Simulation summary

CaY$_{2}$Te$_{4}$ in P2/m, No. 10 by r²SCAN+rVV10 => DOS effective mass m$_{d}$* of the conduction band 0.57 mₑ, N$_{c}$ at 300 K 1.1e+19 cm^-3, energy of the next conduction band above the lowest one 1.21 eV, hole effective mass m$_{h}$* 0.55 mₑ, hole DOS effective mass 0.72 mₑ, effective density of states in the valence band at 300 K 1.5e+19 cm^-3
Na$_{8}$CeO$_{6}$ in R$\bar{3}$, No. 148 by r2SCAN => DOS effective mass m$_{d}$* of the conduction band 49 mₑ, N$_{c}$ at 300 K 8.7e+21 cm^-3, energy of the next conduction band above the lowest one 0.26 eV, hole effective mass m$_{h}$* 9.3 mₑ, hole DOS effective mass 22 mₑ, effective density of states in the valence band at 300 K 2.7e+21 cm^-3
NaTaSeS in P63mc by r2SCAN => DOS effective mass m$_{d}$* of the conduction band 1.9 mₑ, N$_{c}$ at 300 K 6.4e+19 cm^-3, energy of the next conduction band above the lowest one 0.69 eV, hole effective mass m$_{h}$* 0.66 mₑ, hole DOS effective mass 0.68 mₑ, effective density of states in the valence band at 300 K 1.4e+19 cm^-3
CdZnSn$_{2}$As$_{4}$ in I$\bar{4}$, No. 82 by r²SCAN+rVV10 => DOS effective mass m$_{d}$* of the conduction band 0.018 mₑ, N$_{c}$ at 300 K 5.8e+16 cm^-3, energy of the next conduction band above the lowest one 1.30 eV, hole effective mass m$_{h}$* 0.41 mₑ, hole DOS effective mass 1.4 mₑ, effective density of states in the valence band at 300 K 3.9e+19 cm^-3
BaCaMnS$_{3}$ in Cmcm, No. 63 by r²SCAN+rVV10 => DOS effective mass m$_{d}$* of the conduction band 0.63 mₑ, N$_{c}$ at 300 K 1.3e+19 cm^-3, energy of the next same-spin conduction band above the lowest conduction band 0.41 eV, hole effective mass m$_{h}$* 3.5 mₑ, hole DOS effective mass 8.0 mₑ, effective density of states in the valence band at 300 K 5.6e+20 cm^-3
Sr4Ta2O9 in P21/c by r2SCAN => DOS effective mass m$_{d}$* of the conduction band 1.1 mₑ, N$_{c}$ at 300 K 2.7e+19 cm^-3, energy of the next conduction band above the lowest one 0.05 eV, hole effective mass m$_{h}$* 6.4 mₑ, hole DOS effective mass 5.7 mₑ, effective density of states in the valence band at 300 K 3.4e+20 cm^-3
MgScGaS$_{4}$ in Imma, No. 74 by r2SCAN => DOS effective mass m$_{d}$* of the conduction band 0.27 mₑ, N$_{c}$ at 300 K 3.5e+18 cm^-3, energy of the next conduction band above the lowest one 1.37 eV, hole effective mass m$_{h}$* 0.94 mₑ, hole DOS effective mass 2.0 mₑ, effective density of states in the valence band at 300 K 7.2e+19 cm^-3
Cs$_{2}$RbOCl in Cmcm, No. 63 by r²SCAN+rVV10 => DOS effective mass m$_{d}$* of the conduction band 0.43 mₑ, N$_{c}$ at 300 K 7.1e+18 cm^-3, energy of the next conduction band above the lowest one 0.91 eV, hole effective mass m$_{h}$* 5.2 mₑ, hole DOS effective mass 8.1 mₑ, effective density of states in the valence band at 300 K 5.8e+20 cm^-3
KAu(IO3)4 in C2 by r2SCAN => DOS effective mass m$_{d}$* of the conduction band 9.0 mₑ, N$_{c}$ at 300 K 6.7e+20 cm^-3, energy of the next conduction band above the lowest one 1.03 eV, hole effective mass m$_{h}$* 12 mₑ, hole DOS effective mass 12 mₑ, effective density of states in the valence band at 300 K 1.1e+21 cm^-3
PbAl$_{2}$Cl$_{8}$ in C2/c, No. 15 by r²SCAN+rVV10 => DOS effective mass m$_{d}$* of the conduction band 3.7 mₑ, N$_{c}$ at 300 K 1.8e+20 cm^-3, energy of the next conduction band above the lowest one 0.00 eV, hole effective mass m$_{h}$* 5.6 mₑ, hole DOS effective mass 5.7 mₑ, effective density of states in the valence band at 300 K 3.4e+20 cm^-3
Ag$_{2}$MnTeO$_{6}$ in R3, No. 146 by r²SCAN+U => DOS effective mass m$_{d}$* of the conduction band 0.38 mₑ, N$_{c}$ at 300 K 6e+18 cm^-3, energy of the next same-spin conduction band above the lowest conduction band 1.10 eV, energy separation to the opposite-spin conduction band minimum 0.12 eV, hole effective mass m$_{h}$* 3.5 mₑ, hole DOS effective mass 10 mₑ
KNb(PO$_{4}$)$_{2}$ in C2/c, No. 15 by r2SCAN => DOS effective mass m$_{d}$* of the conduction band 2.6 mₑ, N$_{c}$ at 300 K 1.1e+20 cm^-3, energy of the next conduction band above the lowest one 0.03 eV, hole effective mass m$_{h}$* 17 mₑ, hole DOS effective mass 17 mₑ, effective density of states in the valence band at 300 K 1.8e+21 cm^-3
Sr$_{2}$ZnAsP in Cmc2$_{1}$, No. 36 by r²SCAN+rVV10 => DOS effective mass m$_{d}$* of the conduction band 0.23 mₑ, N$_{c}$ at 300 K 2.8e+18 cm^-3, energy of the next conduction band above the lowest one 0.57 eV, hole effective mass m$_{h}$* 0.44 mₑ, hole DOS effective mass 0.59 mₑ, effective density of states in the valence band at 300 K 1.1e+19 cm^-3
C16H4N4Cl4 in P-1 by r²SCAN+rVV10 => DOS effective mass m$_{d}$* of the conduction band 5.0 mₑ, N$_{c}$ at 300 K 2.8e+20 cm^-3, energy of the next conduction band above the lowest one 1.03 eV, hole effective mass m$_{h}$* 1.5 mₑ, hole DOS effective mass 5.0 mₑ, effective density of states in the valence band at 300 K 2.8e+20 cm^-3
Rb2Cr2NpS6 in C2/m by r2SCAN => DOS effective mass m$_{d}$* of the conduction band 3.1 mₑ, N$_{c}$ at 300 K 1.4e+20 cm^-3, energy of the next same-spin conduction band above the lowest conduction band 0.38 eV, hole effective mass m$_{h}$* 9.1 mₑ, hole DOS effective mass 10 mₑ, effective density of states in the valence band at 300 K 8.1e+20 cm^-3
Sr$_{3}$PuO$_{6}$ in R$\bar{3}$, No. 148 by r2SCAN => DOS effective mass m$_{d}$* of the conduction band 16 mₑ, N$_{c}$ at 300 K 1.7e+21 cm^-3, energy of the next same-spin conduction band above the lowest conduction band 0.00 eV, energy separation to the opposite-spin conduction band minimum 0.60 eV, hole effective mass m$_{h}$* 16 mₑ, hole DOS effective mass 7.8 mₑ